Simulation summary

Crystal  Space group  System  Method  N(E) within ~0.2 eV of EF [states/eV per atom]
PtAl₄Ge  P4/mmm, no. 123  (101)-oriented surface, 10.3 Å film  r2SCAN meta-GGA  0.156